[r2SCAN] zirconium nitride Zr26N27 (space group Fm-3m, No. 225): E_form = -1.93 eV/atom
[r2SCAN+rVV10] In6Ga6O15(AsO4)2 (space group P321, No. 150): E_form = -1.80 eV/atom
[r2SCAN+rVV10] Hg2TeS (space group I-42d): E_form = -0.17 eV/atom
[r2SCAN] Ti2V2Mo6ZnGe3C8 (space group Aem2, No. 39): E_form = -0.34 eV/atom
[r2SCAN] Ta-Co compound Ta3Co16 (space group P6_3/m, No. 176): E_form = -0.02 eV/atom
[r2SCAN] Ca2As2O7 (space group P2_1, No. 4): E_form = -2.27 eV/atom
[r2SCAN] hafnium titanium antimonide HfTiSb (space group I4/mmm, No. 139): E_form = -0.58 eV/atom
[r2SCAN] scandium hafnium carbide ScHf3C4 (space group R-3m, No. 166): E_form = -0.91 eV/atom
[r2SCAN+U] molybdenum oxide Mo2O3 (space group Ia-3, No. 206): E_form = -1.84 eV/atom
[HSE06+D3] bismuth copper fluoride BiCuF8 (space group P-1, No. 2), without spin polarization: E_form = -1.55 eV/atom
[r2SCAN] Pd-Zn-Al compound Pd2ZnAl2 (space group P4/mbm, No. 127): E_form = -0.66 eV/atom
[r2SCAN] Zr2SeS (space group P4_2/n, No. 86): E_form = -1.32 eV/atom
[r2SCAN+rVV10] Cs2TcO3F3 (space group P6_3mc, No. 186): E_form = -2.39 eV/atom
[r2SCAN] Zr-Zn-Al compound ZrZnAl6 (space group P4/mmm, No. 123): E_form = -0.18 eV/atom
[r2SCAN+rVV10] Bi2Sn2O7 (space group P41212): E_form = -1.70 eV/atom
[r2SCAN] K-Pt-Au compound K2PtAu3 (space group R-3m, No. 166): E_form = -0.33 eV/atom
[r2SCAN] HfMnBi (space group P4/nmm), no spin: E_form = 0.15 eV/atom
[PBEsol] tantalum tungsten sulfide Ta2WS6 (space group P6_3/mcm, No. 193): E_form = -1.04 eV/atom
[r2SCAN] hafnium nickel ruthenium antimonide Hf2NiRuSb2 (space group I-42d, No. 122): E_form = -0.77 eV/atom
[r2SCAN] yttrium titanium oxide Y2Ti3O9 (space group Pnma, No. 62): E_form = -3.53 eV/atom
[r2SCAN+rVV10] mercury selenide Hg13Se2 (space group C2/m, No. 12), without spin polarization: E_form = 0.00 eV/atom
[r2SCAN] Ag-Au-In compound Ag7Au11In2 (space group P4mm, No. 99): E_form = -0.10 eV/atom
[r2SCAN+D4] Bi5Mo2O11Cl5 (space group P-1, No. 2): E_form = -1.65 eV/atom
[PBEsol] CsLi2Au4 (space group P4/mmm): E_form = -0.34 eV/atom
[r2SCAN] CeZr3C2N2 (space group R-3m, No. 166): E_form = -1.44 eV/atom
[r2SCAN] Mg-Hf-Ni compound Mg2HfNi (space group Cmcm, No. 63): E_form = -0.22 eV/atom
[r2SCAN] Ni2In2Sn (space group P-3m1): E_form = -0.17 eV/atom
[r2SCAN] In2P3N7 (space group P-42_1m, No. 113): E_form = -0.41 eV/atom
[r2SCAN] lanthanum indium nitride LaInN2 (space group R-3m, No. 166): E_form = -0.71 eV/atom
[r2SCAN+rVV10] AgIn2GaTe3Se2 (space group P1, No. 1): E_form = -0.46 eV/atom
[r2SCAN+U] calcium iron oxide Ca4Fe14O25 (space group R32, No. 155): E_form = -2.00 eV/atom
[r2SCAN+rVV10] CsAgI2 (space group Cmcm): E_form = -1.03 eV/atom